Calculated properties

COSe (R3m), +4.5% biaxial strain in the (10-10) plane, other dimensions held | r2SCAN+D3(BJ) (remark: without LO-TO splitting) | highest optical phonon frequency at Γ: 2015 cm-1
HfNiAgAl (No. 216) | SevenNet-0 (machine-learned potential) (remark: without LO-TO splitting) | highest optical phonon frequency at Γ: 244 cm-1
ZrIr6Al (No. 123) | HSE (remark: without LO-TO splitting) | highest optical phonon frequency at Γ: 273 cm-1
NbNi2Al (P4/mmm) | GGA-PBEsol (remark: without LO-TO splitting) | highest optical phonon frequency at Γ: 327 cm-1
MgTaOs2 (No. 123) | HSE (remark: without LO-TO splitting) | highest optical phonon frequency at Γ: 353 cm-1
Ru5Ga3 (No. 65) | MACE-MPA-0 (machine-learned potential) (remark: without LO-TO splitting) | highest optical phonon frequency at Γ: 214 cm-1
Zr2Ni4ZnAl (No. 164) | SevenNet-0 (machine-learned potential) (remark: without LO-TO splitting) | highest optical phonon frequency at Γ: 307 cm-1
Mn2HfTeO8 (Cmmm) | MACE-MPA-0 (machine-learned potential) (remark: doubtful: it relaxed to a cell whose proportions differ from the given one's by over 8%; without LO-TO splitting) | highest optical phonon frequency at Γ: 722 cm-1
C22H24S4 (P-1) | rVV10 (remark: doubtful: the cell isn't fully relaxed; without LO-TO splitting) | highest optical phonon frequency at Γ: 3128 cm-1
YTa4Mn5 (No. 123) | PET-OMat-S (machine-learned potential) (remark: without LO-TO splitting) | highest optical phonon frequency at Γ: 286 cm-1
NbCo4Ge3 (No. 139) | GGA-PBEsol (remark: without LO-TO splitting) | highest optical phonon frequency at Γ: 268 cm-1
CuIn2S4 (No. 82) | MACE-MPA-0 (machine-learned potential) (remark: without LO-TO splitting) | highest optical phonon frequency at Γ: 284 cm-1